DFT results

When tin at the silicon position (SnSi) in β-silicon nitride (neutral, 1e20 defects/cm³, averaged over directions) is calculated with HSE06 (partly with r2SCAN force constants) + T-matrix and Boltzmann transport (remark: the same calculation in r2SCAN missed its lab check; may not be converged in the phonon mesh; this method makes the pure crystal's conductivity far too high), the lattice thermal conductivity at 300 K (free paths limited by boundaries to 20 nm) is 17.3 W/(m K), the lattice thermal conductivity at 300 K (free paths limited by boundaries to 100 nm) is 30.2 W/(m K) and the lattice thermal conductivity at 300 K (free paths limited by boundaries to 1000 nm) is 45.0 W/(m K).
When interstitial F in amorphous In-Ga oxide (In:Ga = 1:2) (mean over sites, Fermi level at the conduction band minimum, against ½F2) is calculated with HISS (remark: a learned potential made the glass; not checked against measurements), the formation energy (charge -1) is -3.83 eV.
When the gas-phase DEA pathway of Pt(CO)₂(PF₃) with Pt(CO)₂⁻ as the ionic fragment and PF₃ as the neutral fragment is calculated with ωB97M-V//ωB97X-D3(BJ) (remark: not checked against measurements), the thermochemical threshold energy at 0 K is 0.23 eV.
We ran DD-r2SCAN on molybdenum at the gallium position (MoGa) in monoclinic gallium(III) oxide (in its lowest form at each charge) (remark: not checked against measurements) and found that its relaxation volume (charge +3, Fermi level at the valence band top) is 7.7 Å³, its relaxation volume (charge +3, Fermi level at the conduction band bottom) is 29.3 Å³, its slope of the formation energy with tensile biaxial strain in the (001) plane (charge +3, Fermi level at the valence band top) is -115 meV/% and its slope of the formation energy with tensile strain under uniaxial stress along [100] (charge +3, Fermi level at the valence band top) is -11 meV/%.
We ran HSE06-D3(BJ)//r2SCAN+rVV10 on a neutral Si atom on Ga's site in H-covered GaP(001), 2×2 reconstructed (one H on each dimer, 1.18 nm² cell) (remark: r2SCAN+rVV10 missed its lab check; its electronic state is in doubt) and found that its segregation energy from the tenth atomic layer to the second atomic layer (negative if favourable) is -0.26 eV, its segregation energy from the tenth atomic layer to the fourth atomic layer (negative if favourable) is -0.39 eV, its segregation energy from the tenth atomic layer to the sixth atomic layer (negative if favourable) is -0.04 eV and its segregation energy from the tenth atomic layer to the eighth atomic layer (negative if favourable) is -0.08 eV.
When the reaction Zn(NMe2)* + F* + Ga(NMe2)3(g) → Zn(NMe2)2* + GaF(NMe2)2(g) at a top Zn atom (originally bonded to 4 F and 1 O) on fluorinated wurtzite ZnO(10-10), with 11.9 F per nm² (1.34 nm² cell) is calculated with RPBE//r2SCAN+rVV10 (remark: not checked against measurements; the last uptake includes an O atom's return to its site; the surface is metastable, as it has a lower form), the reaction energy of the ligand's uptake is -0.46 eV.
We ran PBE0-D3(BJ)/SMD//B3LYP-D4 on Si–O bond cleavage in the silicon oxynitride cluster model Si(NHSiH₃)₂(OH)-OSiH₃ by H₃PO₄ in aqueous solution (3 further explicit waters, etchant at 1 mol/L, associative path) (remark: this method missed its lab check) and found that its Gibbs energy of the reactant complex relative to the separated reactants (25 °C) is 9.7 kJ/mol, its Gibbs energy of the first transition state relative to the separated reactants (Si-O forms, 25 °C) is 47.0 kJ/mol, its Gibbs energy of the first intermediate relative to the separated reactants (adduct, 25 °C) is 10.0 kJ/mol, its Gibbs energy of the second transition state relative to the separated reactants (H transfer, 25 °C) is 17.7 kJ/mol, its Gibbs energy of the second intermediate relative to the separated reactants (adduct, 25 °C) is 1.1 kJ/mol and its Gibbs energy of the third transition state relative to the separated reactants (Si-O forms, 25 °C) is 45.8 kJ/mol.
When gaseous CuCl(NH2)⁺ (singlet, rearranged, cation of: amidochlorocopper) is calculated with ωB97X-D3(BJ), the Cu-Cl distance is 2.998 Å and the Cu-N distance is 1.971 Å.
When a neutral B atom on Ge's site in H-covered Ge(001)-2×1 (1.28 nm² cell) is calculated with rev-vdW-DF2//r2SCAN+rVV10 (remark: r2SCAN+rVV10 missed its lab check), the segregation energy from the ninth atomic layer to the top atomic layer (negative if favourable) is -0.17 eV, the segregation energy from the ninth atomic layer to the second atomic layer (negative if favourable) is 0.09 eV, the segregation energy from the ninth atomic layer to the third atomic layer (between the dimer rows) (negative if favourable) is 0.31 eV, the segregation energy from the ninth atomic layer to the third atomic layer (under a dimer row) (negative if favourable) is -0.03 eV, the segregation energy from the ninth atomic layer to the fourth atomic layer (between the dimer rows) (negative if favourable) is 0.22 eV and the segregation energy from the ninth atomic layer to the fourth atomic layer (under a dimer row) (negative if favourable) is -0.10 eV.
When the gas-phase dissociation AlMe⁺ → Al + CH3⁺ is calculated with ωB97M-V//ωB97X-D3(BJ) (remark: not checked against measurements), the dissociation energy at 0 K is 5.12 eV.
We ran r2SCAN+rVV10 on AlN(10-10), with one NH2 on each top Al and one H on each top N, after replacing 1.1 NH2 per nm² by F (0.93 nm² cell) and found that its mean Bader charge before the modification (surface Al bonded to 1 F of the added atoms) is 2.51 e, its mean Bader charge after the modification (surface Al bonded to 1 F of the added atoms) is 2.53 e, its mean length of the intact back bonds to N before the modification (surface Al bonded to 1 F of the added atoms) is 1.898 Å and its mean length of the intact back bonds to N after the modification (surface Al bonded to 1 F of the added atoms) is 1.876 Å.
We ran HSE06-D3(BJ)//r2SCAN+rVV10 on the reaction [CHO2]* + Ru(EtCp)2 → EtCp* + [CHO2]Ru(EtCp) (Ru(EtCp)2 = bis(ethylcyclopentadienyl)ruthenium) at a full inhibitor layer of HCOOH (bound by HCOOH + OH* → CHO2* + H2O; 4.1 per nm²), less one molecule per cell, on a-SiO₂ (4.1 OH/nm²) (1.45 nm² cell) (remark: not checked against measurements; one patch of a glass that a learned potential made; the separated products may be too high; the slab has a lower form) and found that its reaction energy (from the separated reactants to the separated products) is 2.52 eV.
When the aqueous cleavage of the Sn-O bond of Sn(OH)3-OGa(OH)2(H2O) (a cluster model of an oxide of In, Ga, Zn or Sn, such as IGZO or ITO) by H2O2 (keeping its O-O bond) (3 further explicit waters, etchant at 1 mol/L, a path on which the metal first binds the new group) is calculated with ωB97M-V/C-PCM//B3LYP-D4 (remark: this method missed its lab check; the metal has fewer neighbors than in many solids, so may react far more easily than its film; the metal may hold too few waters; ωB97M-V's barriers on metals are below measured ones; forms with a further bridge, which can be much lower, were left out), the Gibbs energy barrier at 25 °C (largest rise from the reactants or any minimum reached first) is 66.4 kJ/mol and the log10 of the Eyring rate per bond in s⁻¹ (25 °C, 1 mol/L of etchant) is 1.2.
When an O atom (neighbours Zn at 1.99 Å (which has 4 O), Zn at 2.08 Å (4 O), In at 2.10 Å (5 O), In at 2.19 Å (6 O)) in InGaZnO₄ (amorphous, low density, 5.24 g/cm³) (defect-free, quenched sample 6) is calculated with HSE06 ΔSCF on r2SCAN geometries (remark: not checked against measurements; a learned potential made the glass), the core-level O 1s binding-energy shift (relative to its element's mean in the defect-free film) is -0.11 eV.
When a Zn atom (bonded to 4 O; 3.15 Å from the defect) at an O vacancy (charge 0; the missing O was bonded to 4 In; nearest metals In at 1.9 Å, In at 2.2 Å, In at 2.6 Å, In at 2.7 Å and Zn at 3.2 Å) in amorphous In-Ga-Zn-O (In:Ga:Zn = 2:1:1) is calculated with HSE06 on r2SCAN geometries (remark: such values missed their lab check; a learned potential made the glass; the sign means little, as η is near 1), the quadrupole coupling C_Q of ⁶⁷Zn is 27.8 MHz.
When the gas-phase dissociative electron attachment e⁻ + TiCl2(NEt2) → TiCl(NEt2)⁻ (rearranged) + Cl is calculated with PBE0-D3(BJ)//ωB97X-D3(BJ) (remark: not checked against measurements), the thermochemical threshold energy at 0 K is 4.26 eV.